DFT results

Nb4SrO11 in P6_322, #182 / DFT-r2SCAN / refractive index for light polarized perpendicular to the c axis 2.332 / n (E ∥ c) 2.404
HgZnTe2 in R3m, at 300 K / r2SCAN+rVV10 / median mean free path of heat-carrying phonons 13 nm / v_median of heat-carrying phonons 1.5 km/s / median τ of heat-carrying phonons 6.7 ps